formula, symmetry, case, theory, remark, result
Gd2Au2Sn, P4/mbm, -, LDA+U, -, density of states within about 0.2 eV of the Fermi energy 0.479 states/eV per atom; spin polarization near EF 3.83 %; maximum local spin moment 6.939 μB
brownmillerite Ca2Al2O5, -, "Na(Al) (4-fold site), 1 in every 8 substituted", AK13, "doubtful: the moment doesn't fit the electron count, so bands are partly filled on this k-mesh", M_tot per cell 1.778 μB; maximum local spin moment 0.433 μB